Q: What does LC-ωPBE-D3(BJ)/SMD//B3LYP-D4 give for the aqueous cleavage of the Sn-O bond of Sn(OH)3-OGa(OH)2(H2O) (a cluster model of an oxide of In, Ga, Zn or Sn, such as IGZO or ITO) by H2O2 (keeping its O-O bond) (pathway with the entering group first bound to the metal, at 1 M etchant with 3 more explicit waters) (remark: this method missed its lab check; includes the metal's uptake of water; the metal may hold too few waters; forms with a further bridge, which can be much lower, were left out)?
A: The product-complex free energy at 25 °C, referenced to the free reactants is -34.2 kJ/mol.